Calculated properties

When the (11$\bar{2}$0) surface of hexagonal C$_2$Nb$_4$PSn in P$\bar{6}$m2 (t$_{film}$ = 8.1 Å) is calculated with mBEEF, the work function is 4.06 eV. When the (100) surface of NiAl2 in I4/mmm (10.0 Å film) is calculated with GGA-PBEsol, the work function is 4.62 eV. We ran r2SCAN meta-GGA on a film with its surfaces parallel to the (100) planes of SbVZr (thickness t ≈ 8 Å (ordered-cell indices)) (remark: doubtful: the cells may be in different spin or electronic states, so their differences needn't come from the stated change) and found that its work function is 4.21 eV. When the (110) surface of monoclinic Fe$_2$La$_2$NP$_2$ in C2/m (t$_{film}$ = 6.9 Å) is calculated with AM05, the work function is 1.70 eV. When the (110) surface of YRhGe in Pnma (3.6 Å film) is calculated with r²SCAN+SOC, the work function is 3.16 eV. We ran PBEsol+SOC on the (100) surface of ZrV2B2 in I4/mmm (5.1 Å film) and found that its work function is 4.07 eV. We ran r²SCAN+D3(BJ)-ATM on the (010) surface of orthorhombic PdSc in Cmcm (t$_{film}$ = 9.8 Å) and found that its work function is 3.44 eV. When a film with its surfaces parallel to the (110) planes of BiGaGe$_2$ (t ≈ 8 Å, outermost Bi atoms replaced with Sb) is calculated with MS-B86bl, the work function is 4.35 eV. We ran GGA-PBEsol on the (100) surface of tetragonal Pd$_2$Sc$_2$Sn in P4/mbm (t$_{film}$ = 15.0 Å) and found that its work function is 3.51 eV. We ran rev-vdW-DF2 on the (11-20) surface of HfTiN2 in P63/mmc (7.7 Å film) and found that its work function is 3.72 eV. When the (110) surface of Sc5CoAg4 in P4/mmm (4.6 Å film) is calculated with PBEsol+SOC, the work function is 3.47 eV. When a film with its surfaces parallel to the (11$\bar{2}$0) planes of AgInTi (t ≈ 9 Å, outermost Ag atoms replaced with Hg) is calculated with HSE12s, the work function is 4.51 eV.